Calculations on tetragonal Ge2NiPd2Ru (No. 115) (+1% uniaxial strain along [001]) with DFT (r2SCAN) yield a density of electronic states g(E) within roughly 0.2 eV on either side of the Fermi level of 0.739 states/eV per atom, a strain-induced change in total energy of 0.723 meV/atom and a stress along the uniaxial loading direction (positive for tension) of 1.454 GPa.